First-principles data

[r²SCAN+rVV10] ZnGaAsO (Pca2₁): formation energy from the elements = -0.92 eV per atom
[PBEsol] In4AlAs4Sb (R3m) (remark: without LO-TO splitting): highest phonon wavenumber at q = 0 (without LO–TO splitting) = 348 1/cm
[PBEsol] IrRuO₄ (Cmmm), 1/1 SL: resistivity ρ at 300 K = 12.4 μΩ·cm
[rVV10] WMo₂STe₃Se₂ (Cm), +1.5% biaxial strain parallel to (001) (remark: without LO-TO splitting): highest phonon wavenumber at q = 0 (without LO–TO splitting) = 344 1/cm
[WC] CdGaAlSSe₃ (P1), +2% biaxial (001) strain at constant perpendicular cell length: calculated bandgap = 1.70 eV
[PET-OMAD-S (machine-learned potential)] Cd₄ZnHgSe₆ (Cm): transverse wave speed cT in a polycrystalline solid = 1.635 km/s, elastic-constant Debye temperature TD = 182.2 K
[LDA] KSr₂AsO (P4/mmm): harmonic average of the effective mass of holes over crystal directions = 0.260 m_0
[PBEsol+U] ZnCd₂Se₃ (P3m1), uniaxially strained by -2% along [0001]: elastic strain energy = 2.363 meV/atom, σ_uniaxial (tensile > 0) = -1.413 GPa